Calculated properties

We ran CCSD(T)//ωB97X-D3(BJ) on the gas-phase dissociative electron attachment e⁻ + AlCl2(NEtMe) → AlCl2 + NEtMe⁻ (remark: not checked against measurements) and found that its thermochemical threshold energy at 0 K is 3.43 eV.
When dissociative electron attachment to gas-phase AlH(AsH3) yielding H⁻ and Al(AsH3) is calculated with ωB97M-V//ωB97X-D3(BJ) (remark: not checked against measurements; the neutral has a lower form), the thermochemical threshold energy at 0 K is 2.34 eV.
We ran r2SCAN-D4//ωB97X-D3(BJ) on the gas-phase DEA channel BH(OH2) + e⁻ → BH⁻ + H2O (remark: not checked against measurements; a structure keeps a stray imaginary mode; the neutral has a lower form) and found that its thermochemical threshold energy at 0 K is 0.01 eV.
We ran ωB97M-V//ωB97X-D3(BJ) on the gas-phase ion-pair formation e⁻ + Ru(CO)(NH3) → Ru(NH3)⁻ (as loosely held pieces) + CO⁺ + e⁻ (remark: not checked against measurements) and found that its thermochemical threshold energy at 0 K is 16.12 eV.
We ran CCSD(T)//ωB97X-D3(BJ) on the gas-phase dissociative electron attachment e⁻ + nPr → C2H5⁻ + CH2 (parent molecule: propyl radical) (remark: not checked against measurements) and found that its thermochemical threshold energy at 0 K is 4.37 eV.
When the gas-phase dissociative ionization e⁻ + SiCpF2 → SiCpF⁺ + F + 2 e⁻ is calculated with PBE0-D3(BJ)//ωB97X-D3(BJ) (remark: not checked against measurements), the thermochemical threshold energy at 0 K is 12.34 eV.
When the gas-phase ion-pair dissociation e⁻ + VF4 → VF3⁺ + F⁻ + e⁻ is calculated with r2SCAN-D4//ωB97X-D3(BJ) (remark: not checked against measurements; a structure keeps a stray imaginary mode), the thermochemical threshold energy at 0 K is 11.41 eV.
When the gas-phase dissociative electron attachment e⁻ + Hf(MeCp)(NMe2)3 → Hf(MeCp)(NMe2)2⁻ + NMe2 is calculated with B2GP-PLYP-D3(BJ)//ωB97X-D3(BJ) (remark: not checked against measurements), the thermochemical threshold energy at 0 K is 3.86 eV.
We ran ωB97M-V//ωB97X-D3(BJ) on the gas-phase dissociative ionization e⁻ + PO(OMe)2 → PO(OMe)⁺ + OCH3 + 2 e⁻ (remark: not checked against measurements) and found that its thermochemical threshold energy at 0 K is 12.23 eV.
We ran CCSD(T)//ωB97X-D3(BJ) on the gas-phase ion-pair formation e⁻ + GeH3(OMe) → GeH2(OMe)⁺ + H⁻ + e⁻ (remark: not checked against measurements) and found that its thermochemical threshold energy at 0 K is 10.07 eV.
When the gas-phase dissociative ionization e⁻ + SiMeCl3 → SiCl3 + CH3⁺ + 2 e⁻ is calculated with CCSD(T)//ωB97X-D3(BJ) (remark: not checked against measurements), the thermochemical threshold energy at 0 K is 13.83 eV.
We ran ωB97M-V//ωB97X-D3(BJ) on the gas-phase dissociative ionization e⁻ + nPrCHO → CH2CHO + C2H5⁺ + 2 e⁻ (parent molecule: butanal) and found that its thermochemical threshold energy at 0 K is 11.45 eV.
When the gas-phase electron-impact dissociative ionization In(NCO)3 + e⁻ → NCO⁺ + In(NCO)2 + 2e⁻ is calculated with PBE0-D3(BJ)//ωB97X-D3(BJ) (remark: not checked against measurements), the thermochemical threshold energy at 0 K is 15.16 eV.
We ran PBE0-D3(BJ)//ωB97X-D3(BJ) on the gas-phase dissociative ionization e⁻ + RuCpCl → RuCp⁺ + Cl + 2 e⁻ (remark: not checked against measurements) and found that its thermochemical threshold energy at 0 K is 10.62 eV.
When the gas-phase dissociative ionization e⁻ + SnH2(vinyl) → SnH(vinyl)⁺ (rearranged) + H + 2 e⁻ is calculated with r2SCAN-D4//ωB97X-D3(BJ) (remark: not checked against measurements), the thermochemical threshold energy at 0 K is 8.53 eV.
When the gas-phase dissociative electron attachment e⁻ + TeMe(SMe) → Te(SMe)⁻ + CH3 is calculated with ωB97M-V//ωB97X-D3(BJ) (remark: not checked against measurements), the thermochemical threshold energy at 0 K is 0.22 eV.
We ran r2SCAN-D4//ωB97X-D3(BJ) on electron-impact cracking of GaH2(PH3) gas to GaH(PH3)⁺ + H + 2e⁻ (remark: not checked against measurements) and found that its thermochemical threshold energy at 0 K is 9.31 eV.
When the gas-phase dissociative electron attachment e⁻ + EtC≡CEt → CH3CH2CCCH2⁻ + CH3 (parent molecule: 3-hexyne) is calculated with CCSD(T)//ωB97X-D3(BJ) (remark: not checked against measurements), the thermochemical threshold energy at 0 K is 2.54 eV.
When the SbO + Br⁺ + 2e⁻ channel in the electron ionization of gas-phase SbOBr is calculated with ωB97M-V//ωB97X-D3(BJ) (remark: not checked against measurements), the thermochemical threshold energy at 0 K is 14.47 eV.
We ran CCSD(T)//ωB97X-D3(BJ) on the gas-phase ion-pair dissociation e⁻ + SnCl(OH)3 → Sn(OH)3⁺ + Cl⁻ + e⁻ (remark: not checked against measurements) and found that its thermochemical threshold energy at 0 K is 8.29 eV.
When the gas-phase ion-pair formation e⁻ + GeHCl2 → GeCl2⁺ + H⁻ + e⁻ is calculated with r2SCAN-D4//ωB97X-D3(BJ) (remark: not checked against measurements), the thermochemical threshold energy at 0 K is 10.72 eV.
When the electron-attachment-induced fragmentation of vapor-phase RuOBr into RuO⁻ and neutral Br is calculated with ωB97M-V//ωB97X-D3(BJ) (remark: not checked against measurements; a ground state's spin is unsure), the thermochemical threshold energy at 0 K is 1.74 eV.
We ran ωB97M-V//ωB97X-D3(BJ) on the gas-phase ion-pair formation e⁻ + CoCl2(py) → CoCl(py)⁺ + Cl⁻ + e⁻ (py: pyridine) (remark: not checked against measurements) and found that its thermochemical threshold energy at 0 K is 7.08 eV.
When the gas-phase ion-pair dissociation e⁻ + AlClBr → AlBr⁺ + Cl⁻ + e⁻ is calculated with B2GP-PLYP-D3(BJ)//ωB97X-D3(BJ) (remark: not checked against measurements), the thermochemical threshold energy at 0 K is 8.45 eV.